First-principles data

InZnAgSe3 (space group C222_1) (temperature: 300) was studied in r²SCAN+rVV10, where its max. principal κL (300 K, BTE, r2SCAN) equals 1.01 W/(m K), its isotopically pure average lattice thermal conductivity at 300 K (r2SCAN, BTE) equals 0.88 W/(m K), its r2SCAN BTE 4ph share of heat-carrying phonon scattering at T = 300 K equals 36.9 %, its phonon mean free path at 50% cumulative lattice thermal conductivity at 300 K (BTE, r2SCAN) equals 6.4 nm, its κph,a (300 K, r2SCAN BTE) equals 0.73 W/(m K) and its lattice contribution to the thermal conductivity along b at 300 K (Boltzmann transport, r2SCAN meta-GGA) equals 0.89 W/(m K).
Within r²SCAN+U, NiCuO2 (space group C2/m) is found to have a highest magnetic moment on any atom of 1.65 Bohr magnetons, a Js of 0.00 T and a min(E_non-FM) − EFM of -102 meV per magnetic atom.